Computed values

compound & system & functional & remark & core-level Si 2p3/2 binding energy (from the vacuum level of the adsorbate-free surface, calibrated to one measured line) [eV] & core-level Si 2p3/2 binding-energy shift (relative to the substrate's own line) [eV] \\
\hline
H-terminated Si(100)-(2×1) (one H per dimer atom) & surface Si atom (bonded to H and 2 Si, and to N of the adsorbate; 0.1 Å above the adsorbate-free surface's top heavy atom) beside reacted Sn(NMe2)4 (split into C6H18N3Sn (on Si) and C2H6N (on Si)), coverage = 0.85/nm2 & HSE06 ΔSCF on r²SCAN+rVV10 geometries & its lab check passed, but had no case like this; other products may be lower & 104.50 & 0.59 \\